tetragonal TiAl(101) on an orthorhombic RuGa2(001) substrate, coincidence cell 2; r²SCAN+rVV10 with HSE06 band edges (remark: this method failed a lab check: a barrier's change between two metals on one substrate); Schottky barrier Φn 0.679 eV; Schottky barrier Φp -0.0901 eV
hexagonal Ti2AlC(0001) on an orthorhombic YFeO3(110) substrate; r²SCAN+rVV10 with HSE06 band edges (remark: this method failed a lab check: a barrier's change between two metals on one substrate); Schottky barrier Φn 0.950 eV; Schottky barrier Φp 2.68 eV